Computed values

(11-20)-oriented IrMn2N surface (P-6m2), d_slab = 6.6 Å
functional: DFT-PBEsol
remark: doubtful
net magnetic moment: 0.5 μB per atom

W2SrO6 (C2/m)
functional: DFT-HSE06
lattice constant a: 5.075 Å
lattice constant b: 8.805 Å
lattice constant c: 5.649 Å
density: 7.273 g/cm³
mean distance to the nearest neighbour: 1.959 Å
β of the conventional cell: 94.15 °